First-principles data

Compound, Space group, Functional, Magnetization M [μB/atom]
RhTi2, I4/mmm, r2SCAN, 0.00
Bi3SbSe6, R3m, HSE06+D3, 0.00
Zn3AuTh2, Fmmm, r2SCAN, 0.00
ordered Cu3NbTe3.75S0.25, R3m, HSEsol, 0.00